Simulation summary

crystal	symmetry	method	remark	E_f [eV per atom]
BeSiAs2	R3m, #160	PBEsol+D3(BJ)	doubtful: it includes the strain energy of another functional's geometry	-0.09
SrZrZn4Si4	P4mm, #99	PBEsol	doubtful: it includes the strain energy of another functional's geometry	-0.16
Co8Ge5Si3	R3, #146	RPBE	doubtful: it includes the strain energy of another functional's geometry	-0.23
MoSnS4	P2/m, #10	PET-OMAD-S (machine-learned potential)	doubtful: it includes the strain energy of another functional's geometry	-0.46
TiMoCo4	F-43m, #216	PBEsol	-	-0.15
NaZnHI2	Pmmm, #47	PBEsol	-	-0.59
L12 ZrRh3	-	PBEsol	-	-0.70
ZnCd2S2Se	P3m1	PBEsol	-	-0.65